Computed values

Ru2Co5Ge2Si2 (space group P3m1) by DFT (PBEsol) => near-Fermi-level density of states (DOS, window half-width ≈ 0.4 eV) 1.022 states/eV per atom, electron spin polarization in an energy window around EF -18.28 %, max. atomic spin moment ms 1.233 Bohr magnetons
ordered Ge0.5SiSn0.5C (space group P3m1), Ga incorporated on the Ge sublattice, 1 in 4 by TPSS => near-Fermi-level density of states (DOS, window half-width ≈ 0.4 eV) 0.126 states/eV per atom
Ti2NbN3 (space group I4/mmm), Sn incorporated on the Nb sublattice, 1 in 5 by DFT (PBEsol) => near-Fermi-level density of states (DOS, window half-width ≈ 0.4 eV) 0.432 states/eV per atom
PbGe (space group F-43m), neutral vacancy on the Pb sublattice, 32-atom cell by optB88-vdW => near-Fermi-level density of states (DOS, window half-width ≈ 0.4 eV) 0.333 states/eV per atom
ordered Zr0.75Ti0.25PtSi (space group Pm), neutral vacancy on the Zr sublattice (next to 6 Pt, 5 Si and 4 Zr), 24-atom cell by DFT (PBEsol) => near-Fermi-level density of states (DOS, window half-width ≈ 0.4 eV) 0.510 states/eV per atom
Zr3CN2 (space group P-3m1), neutral vacancy on the C sublattice, 24-atom cell by DFT (PBEsol) => near-Fermi-level density of states (DOS, window half-width ≈ 0.4 eV) 0.301 states/eV per atom
TaW5Mo2 (space group Pm), neutral W vacancy (next to 1 Mo, 1 Ta and 6 W), 32-atom cell by DFT (PBEsol) => near-Fermi-level density of states (DOS, window half-width ≈ 0.4 eV) 0.533 states/eV per atom
HfTi2N3 (space group P-3m1), Zr incorporated on the Hf sublattice, 16.7% Zr by DFT (PBEsol) (remark: doubtful: the k-mesh, or the interpolation on it, may be too coarse) => near-Fermi-level density of states (DOS, window half-width ≈ 0.4 eV) 0.377 states/eV per atom
TiN (titanium nitride) (space group I4/mmm), neutral vacancy on the N sublattice, under +3.6% of biaxial strain in the (001) plane, 32-atom cell by DFT (PBE) => near-Fermi-level density of states (DOS, window half-width ≈ 0.4 eV) 0.463 states/eV per atom
ordered SnS0.75SeTe0.25 (space group P3m1), As incorporated on the S sublattice (site 2 of 3), 16.7% As by r2SCAN+rVV10 => near-Fermi-level density of states (DOS, window half-width ≈ 0.4 eV) 0.214 states/eV per atom
beta-Ti3Au, Hf incorporated on the Ti sublattice, 8.33% Hf by rev-vdW-DF2 => near-Fermi-level density of states (DOS, window half-width ≈ 0.4 eV) 1.095 states/eV per atom
auricupride (Cu3Au) by DFT (r2SCAN) => near-Fermi-level density of states (DOS, window half-width ≈ 0.4 eV) 0.278 states/eV per atom